Formula & System & Functional & Remark & Result \\
\hline
free-standing (001) slab of tetragonal (P42/nmc) HfO₂ with 6 cation layers & Miller indices refer to a 3.6 × 3.6 × 5.2 Å cell, 2 O per 25 Å² cell on each surface replaced by 2 F each & PBEsol on r2SCAN+rVV10 geometries & not checked against measurements; it may have no barrier to the lower form; only metastable & surface formation energy (mean of both faces, relative to the crystal and free HF and H2O at 0 K) -0.8 J m-2; formation energy relative to bulk monoclinic P21/c and gas-phase HF and H₂O at 0 K -64.0 meV per cation; formation energy of the F-substituted slab from the clean slab and HF with loss of H₂O, per O replaced by 2 F (negative if favourable) -1.742 eV; magnitude of the vacuum potential step across the slab 0.00 eV \\
polar orthorhombic (Pca21) ZrO2 with Ti on 6.25% of the cation sites & (001) film at -3% biaxial strain, one quasi-random Zr30Ti2O64 cell & HSE06 on r2SCAN+rVV10 geometries & not checked against measurements & theoretical band gap (counting any defect levels) 4.7 eV \\
surface reaction C₂H₄* + O* ⟶ CH₂CH* + OH* on the Pt(111) slab & - & optB88-vdW//rev-vdW-DF2 & the same calculation in rev-vdW-DF2 missed its lab check & activation energy relative to the separately adsorbed reactants 1.48 eV \\
HfO₂/SiO₂/Si(110) & Si dangling bond (backed by three Si, a centre of the Pb family) near the interface, 0.7 Å into the Si from interface 1, the upper (110) face of Si against SiO2, total charge 0, reaction: Si• + H2 → Si-H + H & r2SCAN+rVV10 & one path at one site in one model; a doubtful saddle; no saddle lies above both ends; the same calculation in HSE06 missed its lab check & apparent reaction barrier measured from the isolated neutral dangling bond and gaseous H₂ 1.09 eV \\
epsilon-TiH₂ & structure optimized with r2SCAN & LAK & - & (ρ₀λ)_a, constant mean free path 15.9 ×10⁻¹⁶ Ω m²; ρ₀λ product along c (constant mean free path approximation) 14.4 ×10⁻¹⁶ Ω m²; resistivity-mean free path product ρλ in the constant-λ approximation (from the orientationally averaged conductivity) 15.4 ×10⁻¹⁶ Ω m² \\
SiCl₃N(CH₃)₂ on δ-Ni₂Si(100), Ni-terminated, in the b < a < c axis setting & - & optB88-vdW//rev-vdW-DF2 & the same calculation in rev-vdW-DF2 missed its lab check & adsorbate binding energy (negative = attractive) -1.50 eV; formation energy against CH₄(g), NH₃(g), SiH₄(g), HCl(g) and H₂(g) -2.72 eV \\
WSi₂ & [3-31]-oriented step edge on the (110) face, C11b structure, unreconstructed, one layer high, from the vicinal (4 3 -3) surface with terraces 7.9 Å wide, mean over the Si atoms with 9 neighbours within 3.13 Å & PBEsol & - & outward displacement from the bulk position normal to the vicinal surface 0.16 Å; mean bond-length relaxation (d − d_bulk)/d_bulk 1.1 % \\
an O vacancy in amorphous InGaZnO4 & 168-atom sample no. 6 & HISS & a learned potential made the glass; not checked against measurements & (+2/0) charge transition level below the conduction band minimum, between the most stable site of each charge state 0.05 eV \\